DFT results

Compound; Space group; System; Theory; Remark; Result
F-terminated monoclinic HfO2(001) (7.6 bridging F/nm²); -; "Si atom (in Cl3Si; bonded to 3 Cl, and to O of the surface) of reacted SiCl4 (split into Cl3Si (on Hf and O) and Cl (on Hf)), 0.95 nm⁻² coverage"; r2SCAN on r2SCAN+rVV10 geometries; "one of several forms of this termination; the surface is metastable, as it has a lower form; other products may be lower"; "net Bader charge of the silicon atom in the ground state 2.98 e; Bader charge of Si with the core hole (hole charge included) 2.59 e; number of electrons gained by the adsorbate on core-hole formation from Bader analysis, which overestimates the charge transfer 0.30"
zinc-blende SiGe; -; ruthenium replacing silicon, an ordered alloy, charge 0, atom: Si with 4 Ge at 2.40 to 2.41 Å, 3.9 Å from the defect; DFT-r2SCAN; metastable, as the same atoms form a lower defect; "net Bader charge on Si in the ground state 0.33 e; change in Si Bader charge relative to the perfect crystal -0.02 e"
beta-Si3N4 (0001) (clean surface); -; Si atom (bonded to 2 H and 2 N, and to N of the surface) of intact adsorbed SiH2(NHtBu)2, 0.67 nm⁻² coverage; r2SCAN on r2SCAN+rVV10 geometries; "the surface is metastable, as it has a lower form; partly dissociated, with a bond stretched by over 18%; at best metastable, as a reacted form is lower"; "net Bader charge of the silicon atom in the ground state 2.84 e; Bader charge of Si with the core hole (hole charge included) 2.30 e; number of electrons gained by the adsorbate on core-hole formation from Bader analysis, which overestimates the charge transfer 0.38"
gallium(III) arsenide (GaAs); -; magnesium-silicon pair (Mg_Ga–Si_As), charge 0, atom: Si with 3 Ga at 2.37 to 2.38 Å and 1 Mg at 2.76 Å, part of the defect; DFT-r2SCAN; -; net Bader charge on Si in the ground state -0.36 e
uncovered (110) face of tantalum; -; "Si atom (in H3NSi3; bonded to H and N, and to 2 Ta of the surface) of reacted trisilylamine (split into H3NSi3 (on Ta) and 6 × H (on Ta)), 0.81 nm⁻² coverage"; r2SCAN on r2SCAN+rVV10 geometries; other products may be lower; "net Bader charge of the silicon atom in the ground state 0.90 e; Bader charge of Si with the core hole (hole charge included) 0.36 e; number of electrons gained by the adsorbate on core-hole formation from Bader analysis, which overestimates the charge transfer 1.11"
pristine CoSi2(111) terminated by a complete Si–Co–Si triple layer; -; "surface Si atom (bonded to 3 Co and 2 Si, and to F of the adsorbate; 0.3 Å below the adsorbate-free surface's top heavy atom; one of 2 alike) beside intact adsorbed MoF6, 0.91 nm⁻² coverage"; r2SCAN on r2SCAN+rVV10 geometries; "partly dissociated, with a bond stretched by over 18%; at best metastable, as a reacted form is lower"; "net Bader charge of the silicon atom in the ground state 0.97 e; Bader charge of Si with the core hole (hole charge included) 0.20 e"
uncovered (110) face of tungsten; -; Si atom (bonded to 2 H, and to 3 W of the surface) of intact adsorbed Si2H6, 0.88 nm⁻² coverage; r2SCAN on r2SCAN+rVV10 geometries; "partly dissociated, with a bond stretched by over 18%; at best metastable, as a reacted form is lower"; "net Bader charge of the silicon atom in the ground state 1.23 e; Bader charge of Si with the core hole (hole charge included) 0.22 e; number of electrons gained by the adsorbate on core-hole formation from Bader analysis, which overestimates the charge transfer 1.37"
bare cubic TaN(100), distorted; -; "Si atom (in ClSi; bonded to Cl, and to 2 N of the surface) of reacted SiCl2 (split into ClSi (on N and Ta) and Cl (on Ta)), coverage 0.65 per nm²"; r2SCAN on r2SCAN+rVV10 geometries; "the thin slab distorts; the surface is metastable, as it has a lower form; includes a rearrangement of the slab; other products may be lower"; "net Bader charge of the silicon atom in the ground state 1.72 e; Bader charge of Si with the core hole (hole charge included) 1.44 e; number of electrons gained by the adsorbate on core-hole formation from Bader analysis, which overestimates the charge transfer 1.09"
bare Si(111), with adatoms and rest atoms (2×2); -; "surface Si atom (bonded to 3 Si, and to B of the adsorbate; 1.2 Å below the adsorbate-free surface's top heavy atom) beside reacted BCl3 (split into BCl2 (on Si) and Cl (on Si)), 0.65 nm⁻² coverage"; r2SCAN on r2SCAN+rVV10 geometries; "the real surface's full reconstruction is left out; other products may be lower"; "net Bader charge of the silicon atom in the ground state 0.53 e; Bader charge of Si with the core hole (hole charge included) -1.10 e"
germanium (100) surface (2×1) whose dimers each carry one hydrogen atom and one OH group, with all the groups on the same side of the row; -; "Si atom (in Cl3Si; bonded to 3 Cl, and to O of the surface) of the adsorbed product of the step O-H* + SiCl4 → O-SiCl3* + HCl, 0.78 nm⁻² coverage"; r2SCAN on r2SCAN+rVV10 geometries; the product may have lower forms; "net Bader charge of the silicon atom in the ground state 3.00 e; Bader charge of Si with the core hole (hole charge included) 2.63 e; number of electrons gained by the adsorbate on core-hole formation from Bader analysis, which overestimates the charge transfer 0.33"
hexagonal La2O3; P-3m1; Si on La's site next to Zr on La's site, charge +2, atom: Si with 4 O at 1.63 to 1.68 Å, part of the defect; DFT-r2SCAN; -; net Bader charge on Si in the ground state 3.15 e
bare Ti(0001); -; "Si atom (in C3H7Si; bonded to 3 C, and to 4 Ti of the surface) of reacted SiMe3Cl (split into C3H7Si (on Ti), 2 × H (on Ti) and Cl (on Ti)), coverage 0.84 per nm²"; r2SCAN on r2SCAN+rVV10 geometries; other products may be lower; "net Bader charge of the silicon atom in the ground state 1.49 e; Bader charge of Si with the core hole (hole charge included) 0.66 e; number of electrons gained by the adsorbate on core-hole formation from Bader analysis, which overestimates the charge transfer 0.80"
hafnium monocarbide (HfC); Fm-3m; diffusion of interstitial silicon; DFT-r2SCAN; -; "silicon Bader net charge in the minimum-energy state 2.43 e; magnetic moment of the silicon atom in the minimum-energy configuration 0 Bohr magnetons; relaxation volume in the lowest-energy state 17.2 Å3; d_min(Si-C) in the lowest-energy configuration 1.89 Å; d_min(Si-Hf) in the lowest-energy configuration 2.37 Å"
hydroxylated (001) surface of anatase TiO2 with 4.7 terminal OH groups per nm²; -; Si atom (bonded to 3 O and C, and to O of the surface) of intact adsorbed Si(nPr)(OMe)3, 0.78 nm⁻² coverage; r2SCAN on r2SCAN+rVV10 geometries; the real surface's full reconstruction is left out; "net Bader charge of the silicon atom in the ground state 3.10 e; Bader charge of Si with the core hole (hole charge included) 2.89 e; number of electrons gained by the adsorbate on core-hole formation from Bader analysis, which overestimates the charge transfer 0.31"
clean C54-TiSi2(001) slab; -; "surface Si atom (bonded to 2 Si and 4 Ti, and to Ge of the adsorbate; level with the adsorbate-free surface's top heavy atom; one of 2 alike) beside reacted GeCl4 (split into Ge (on Si) and 4 × Cl (on Ti)), 0.64 nm⁻² coverage"; r2SCAN on r2SCAN+rVV10 geometries; "the thin slab distorts; the surface is metastable, as it has a lower form; other products may be lower"; "net Bader charge of the silicon atom in the ground state -0.47 e; Bader charge of Si with the core hole (hole charge included) -1.02 e"